| crystal | system | method | remark | molecular areal density of lowest energy per molecule (candidates 3.63, 4.15 and 4.84) [molecules/nm²] |
|---|---|---|---|---|
| (111) face of bare aluminum | ordered monolayer of the thiol C11H24S (R-SH → RS* + ½ H2, R = undecyl) | BEEF-vdW on rev-vdW-DF2 geometries | this kind of calculation missed its lab check | 3.63 |